{"compound": "gas-phase ligand exchange between ScH₂Br and BH₃ to form ScH₃ and BH₂Br", "method": "ωB97X-D3(BJ)", "R_Sc–Br (reacting bond in reactant 1) [Å]": 2.44, "Mayer bond order of the first reactant's reacting scandium–bromine bond": 1.01, "Hirshfeld charge q_Sc in reactant 1 [e]": 0.69, "internuclear distance of the reacting B–H bond in the second reactant [Å]": 1.20, "BO_Mayer(B–H) of the reacting bond in reactant 2": 0.98, "Hirshfeld (stockholder) charge of boron in the second reactant [e]": 0.18}
{"compound": "pre-reaction complex of the gas-phase ligand exchange Sc(C₂H₅)₂Br + Zn(C₂H₅)₂ → Sc(C₂H₅)₃ + Zn(C₂H₅)Br", "system": "singlet", "method": "ωB97X-D3(BJ)", "d(Sc–Br) for the bond broken by the reaction [Å]": 2.52, "MBO of the Sc–Br bond that breaks in the reaction": 0.87, "d(Zn–C) for the bond broken by the reaction [Å]": 2.26, "MBO of the Zn–C bond that breaks in the reaction": 0.39, "d(Sc–C) for the bond formed by the reaction [Å]": 2.23, "bond order (Mayer) of the Sc–C bond formed on going from reactants to products": 0.68}